BaPbHfZrO6 (Pmmm), +1% uniaxial strain along [010] | r2SCAN (remark: doubtful) | hole conductivity effective mass (directional harmonic mean) 1.689 m₀
Ca2O6SnTi (No. 99) | PBEsol+U (remark: doubtful) | hole conductivity effective mass (directional harmonic mean) 1.570 m₀
Li2NbO6Ta (No. 146), biaxial ε_∥ = -2%, (0001) plane | PBEsol | hole conductivity effective mass (directional harmonic mean) 1.757 m₀
Cd6Se5Te (No. 8), biaxial ε_∥ = +1.6%, (100) plane | LDA (remark: doubtful: the gap is so narrow that the bands may be inverted) | hole conductivity effective mass (directional harmonic mean) 0.114 m₀
GeMgNP (No. 156) | PBE | hole conductivity effective mass (directional harmonic mean) 0.328 m₀
CaSrTe2 (No. 166) | LDA | hole conductivity effective mass (directional harmonic mean) 0.298 m₀
Mo3Te8W (No. 44) | optB88-vdW | hole conductivity effective mass (directional harmonic mean) 1.301 m₀
Hf2O6PbSr (No. 123) | PBEsol (remark: doubtful) | hole conductivity effective mass (directional harmonic mean) 1.475 m₀
tetragonal lanthanum oxychloride | r2SCAN (remark: doubtful) | hole conductivity effective mass (directional harmonic mean) 1.155 m₀
Mg2O8SiSn2 (No. 12) | PBE | hole conductivity effective mass (directional harmonic mean) 2.286 m₀
emplectite BiCuS2, +3% [100] uniaxial strain | GLLB-SC | hole conductivity effective mass (directional harmonic mean) 1.663 m₀
GeO8SiSn2 (No. 10), biaxial ε_∥ = +4.5%, (001) plane | PBE | hole conductivity effective mass (directional harmonic mean) 3.085 m₀
Cd2SeTe (No. 8), biaxial ε_∥ = +1%, (001) plane | PBEsol | hole conductivity effective mass (directional harmonic mean) 0.128 m₀ | ΔE vs. the undeformed cell 1.232 meV per atom | average in-plane stress (tensile positive) 0.754 GPa
Cd2O6SnTi (No. 146) | mBJ | hole conductivity effective mass (directional harmonic mean) 1.566 m₀
AlB2InN4 (No. 156) | PBEsol (remark: doubtful) | hole conductivity effective mass (directional harmonic mean) 0.850 m₀
anti-K2NiF4-type As2Ba4O, under biaxial strain of +2.4% in the (100) plane, other dimensions fixed | PBEsol+D3 | hole conductivity effective mass (directional harmonic mean) 0.282 m₀ | ΔE vs. the undeformed cell 12.18 meV per atom | average in-plane stress (tensile positive) 2.399 GPa
hafnium titanate (No. 109), under 15 GPa pressure | BLYP | hole conductivity effective mass (directional harmonic mean) 2.099 m₀
MgInAlO4 (Imma), -2.25% biaxial strain in the (001) plane, other dimensions held | r2SCAN | hole conductivity effective mass (directional harmonic mean) 1.424 m₀ | ΔE vs. the undeformed cell 13.58 meV per atom | average in-plane stress (tensile positive) -8.795 GPa
AlB3N2As2 (Pmm2), at 6 GPa | rev-vdW-DF2 (remark: doubtful: the gap is so narrow that the bands may be inverted) | hole conductivity effective mass (directional harmonic mean) 0.335 m₀
gallium phosphide | r2SCAN | hole conductivity effective mass (directional harmonic mean) 0.227 m₀ | m.p. 1741 K; vs lab value: hole mass 0.62 m_e (zincblende), melting point 1750 K (sphalerite)
HfO6Pb2Ti (No. 25) | LAK (remark: doubtful) | hole conductivity effective mass (directional harmonic mean) 0.593 m₀
Ba3HfO9Ti2 (No. 38), ε = +2.4% along [001], all other strain components zero | PBEsol (remark: doubtful) | hole conductivity effective mass (directional harmonic mean) 1.290 m₀
BST50 (No. 6), +3% [100] uniaxial strain | revTPSS (remark: doubtful) | hole conductivity effective mass (directional harmonic mean) 1.221 m₀
ScGa2AlO6 (Cm) | PBE (remark: doubtful) | hole conductivity effective mass (directional harmonic mean) 2.624 m₀